Computed values

r2SCAN gives strontium bismuth oxide (Sr₃BiO₆) in R3̄, No. 148 a magnetisation of 0.071 T and a spin polarisation at Fermi level of -100 %. r²SCAN+U predicts that rubidium nickel osmium oxide (Rb₂NiOsO₆) in P3̄m1, No. 164 has a net moment of 0.00 μB/atom. r2SCAN predicts that PbTiO3 in P21/c has a hole mass (along b) of 0.93 m_e, a hole mass (at 6° from c) of 1.1 m_e and a hole mass (at 6° from the normal to the bc plane) of 3.8 m_e. r2SCAN predicts that SnSrTeO₆ in P3̄1c, No. 163 has an electrons per atom (filled shells, Te 5p) of 1.2, a band centre from the valence band top (filled shells, Te 5p) of -4.67 eV, an electrons per atom (filled shells, O 2p) of 5.1 and a band centre from the valence band top (filled shells, O 2p) of -1.84 eV.